First-principles data

Compound & Space group & Theory & Enthalpy of formation [eV/atom] \\
\hline
BaSrAl$_8$ & C2/m, no. 12 & MACE-MPA-0 (machine-learned potential) & -0.23 \\